Simulation summary

crystal  symmetry  system  method  remark  result
OH-terminated α-Al₂O₃(0001) with 15.3 bridging OH nm⁻²  -  band of the O-H stretch of hydrogen-bonded OH bonded to two Al (one mode per cell) at the reacting site before the step O-H* + SiMe3Cl → O-SiMe3* + HCl, cell covering 1.4 square nanometres  r2SCAN+rVV10  such values missed their lab check in r2SCAN+rVV10  ω_harm 3584 cm^-1; harmonic freq. (deuterated, H → D) 2609 cm^-1
Si(001)-(2×1):H surface (termination intact outside the sites involved)  -  band of the bend of SiH bonded to three Si (4 modes per cell) at the reacting site after the step Cl* + H* → HCl(g) (with one atom from each of two neighbouring top atoms that aren't dimerised (SiH-Cl and SiH-H); each site atom also has an outer H), cell covering 2.4 square nanometres  r2SCAN+rVV10  the product may have lower forms  intensity-weighted centroid of the harmonic frequencies 628 cm^-1; harmonic freq. (deuterated, H → D) 462 cm^-1
beta-Si₃N₄  P6₃/m  N-site O neighboring Si-site C (ON–CSi), charge +1, Cs symmetry, local vibrational mode: the 2nd highest of 3  RPBE at r2SCAN's lattice  -  harmonic vibrational wavenumber 1213 cm^-1
alpha-quartz SiO2  P3221  C on Si's site next to interstitial O, charge 0, C1 symmetry, local vibrational mode: the 2nd highest of 5, in a phonon gap  r²SCAN  its lab check passed, but had no case like this  harmonic vibrational wavenumber 1025 cm^-1; harmonic wavenumber ν̃ with the defect's carbon-12 atom replaced by carbon-13 1006 cm^-1
4H-SiC  -  N at an interstitial site neighboring Si-site P (Nᵢ–P_Si), 4H polytype, charge 0, Cs symmetry, local vibrational mode: the highest of 3, an asymmetric C-N-P stretch  r²SCAN  -  harmonic vibrational wavenumber 1378 cm^-1; harmonic wavenumber after ¹⁴N → ¹⁵N isotopic substitution at the defect N atom 1347 cm^-1; harmonic vibrational frequency with carbon-13 substituted for carbon-12 at a neighbouring site 1.42 Å from the defect's nitrogen atom 1367 cm^-1
H/Ge(100)-(2×1) at 1 ML coverage (one H on each dimerized Ge)  -  gain peak (mostly the C-H stretch of CH3 bonded to N; the higher in wavenumber of 2 such) in the infrared difference spectrum (after less before, reacting groups only, field normal to the surface, 20 cm-1 line width) of the step Ge-H* + SiMe3(NMe2) → Ge-NMe2* + SiHMe3, cell covering 1.3 square nanometres  r2SCAN+rVV10  the product may have lower forms  ω_harm 3012 cm^-1
HfO₂(1̄11) (monoclinic, hydroxylated, terminal OH 2.3/nm², bridging OH 2.3/nm²)  -  gain peak (mostly the antisymmetric C-H stretch of CH3 bonded to C) in the infrared difference spectrum (after less before, reacting groups only, field normal to the surface, 20 cm-1 line width) of the step O-H* + ZnEt2 → O-ZnEt* + C2H6, cell covering 1.3 square nanometres  r2SCAN+rVV10  such values missed their lab check in r2SCAN+rVV10; the product may have lower forms  ω_harm 3037 cm^-1
(101̄0) surface of AlN with one NH₂ group bonded to each outermost aluminum and one hydrogen atom to each outermost nitrogen  -  band of the antisymmetric Al-N stretch of NH bonded to three Al (mixed with the skeletal bend at NH bonded to three Al; one mode per cell) at the reacting site after the step N-H* + HfCl4 → N-HfCl3* + HCl, cell covering 0.9 square nanometres  HSE06-D3(BJ)  the product may have lower forms; less sure, as it couples to atoms that were held  ω_harm 699 cm^-1
c-In₂O₃  -  O self-interstitial neighboring In-site Mo (Oᵢ–Mo_In), charge +3, C1 symmetry, local vibrational mode: the only one found about its light atoms, mainly a stretch of O-O  RPBE at r2SCAN's lattice  its lab check passed, but had no case like this; the defect has a further local mode, which wasn't calculated  harmonic vibrational wavenumber 903 cm^-1